Simulation summary

Compound  Symmetry  Case  Functional  Calculated band-gap energy [eV]  experiment
L12 Ni3Al  -  +1% biaxial strain in the (001) plane  hybrid DFT (HSE06)  0.00  unstrained Ni3Al (Cu3Au type, Pm-3m): band gap 0 eV (a metal, no gap)
Ga4InAs2Sb3  Imm2  -  hybrid DFT (HSE06)  0.48  -
monoclinic Ba2Ni3O8  C2/m, monoclinic  -  B3PW91  2.47  -
orthorhombic MoRuCoSi3  Pmm2, orthorhombic  -  HSEsol  0.00  -
orthorhombic Si5Ge4Sn  Imm2, orthorhombic  at 6 GPa  evGW0@r2SCAN  0.48  -
trigonal SnMo3S6Te2  P3m1, trigonal  -  r2SCAN+D3(BJ)  0.00  -
W2Mo2CrN5  P3m1  -  MGGAC  0.00  -
tetragonal Sr2SiPtO6  I4/m, tetragonal  on the lattice of Sr2TiPtO6  hybrid DFT (HSE06)  1.45  -